1. bare Cu(111), surface Cu atom (bonded to 9 Cu, and to Mo of the adsorbate; 0.1 Å below the adsorbate-free surface's top heavy atom; Cu-Cu 2.45 to 2.58 Å, Cu-adsorbate Mo 3.07 Å) beside the adsorbed product of the step MoO2Cl2 → MoOCl2* + O*, coverage 1.14 per nm²: RPBE ΔSCF on r2SCAN+rVV10 geometries (remark: its lab check passed, but had no case like this; not fully relaxed in its magnetic state; the product may have lower forms) binding energy of the Cu 2p3/2 photoemission line (zero at the Fermi level, calibrated using one measured line) 932.69 eV, Cu 2p3/2 relative binding energy (substrate line set to zero) -0.12 eV